crystal, space group, system, functional, result
trigonal SrMgAu2Ga2, P-3m1, "Sn_Mg center, 1 out of 9", r2SCAN meta-GGA, lattice constant a 4.470 Å; lattice parameter c 7.445 Å; average bond length at the dopant site (12 nearest neighbors) 3.013 Å; volumetric strain based on volume per atom 0.240 %
Ca2Ga2O5, Ima2, "Lu substituting for Ca, 25% Lu", r2SCAN meta-GGA, lattice constant a 14.83 Å; unit cell dimension b 5.550 Å; lattice parameter c 5.367 Å; average bond length at the dopant site (7 nearest neighbors) 2.347 Å; volumetric strain based on volume per atom 1.646 %
triclinic Au13Cu2, P-1, -, r2SCAN meta-GGA, lattice constant a 4.990 Å; unit cell dimension b 7.062 Å; lattice parameter c 7.574 Å; density 17.67 g/cm³; nearest-neighbor distance averaged over all atoms 2.813 Å; smallest interatomic separation 2.807 Å
cubic PtZn7, Fm-3m, "Au_Pt center, 1 out of 4", r2SCAN meta-GGA, lattice constant a 7.676 Å; average bond length at the dopant site (12 nearest neighbors) 2.742 Å; volumetric strain based on volume per atom 1.067 %